First-principles data

- bare Ta(110), surface Ta atom (bonded to 14 Ta, and to N of the adsorbate; 2.2 Å below the adsorbate-free surface's top heavy atom) beside reacted NF3 (split into N (on Ta) and 3 × F (on Ta)), coverage 0.81 per nm²: r2SCAN+rVV10 (remark: other products may be lower) lower end of the Ta–Ta bond-length range 2.84 Å, longest Ta–Ta bond length 3.36 Å, bond length between surface Ta and adsorbate N 2.34 Å